Calculated properties

We ran rVV10 on SbBSe in R-3m and found that its formation energy is 0.54 eV/atom.